PET-OMAD-S+D3(BJ) (machine-learned potential) predicts that In5GaTe2Se4 (space group P3m1) (remark: without LO-TO splitting) has a highest zone-center phonon of 250 cm-1. MACE-MPA-0 (machine-learned potential) predicts that ordered Mg<sub>0.5</sub>Zn<sub>0.5</sub>Se (space group P3m1) (uniaxial strain ε = -0.5% along [1-100]) (remark: without LO-TO splitting) has a highest zone-center phonon of 273 cm-1. DFT-PBEsol predicts that Sc3AlIn2N6 (space group P31m) (remark: without LO-TO splitting) has a highest zone-center phonon of 642 cm-1. MACE-MPA-0 (machine-learned potential) predicts that GaP<sub>2</sub>Sb (space group P-4m2) (remark: without LO-TO splitting) has a highest zone-center phonon of 262 cm-1.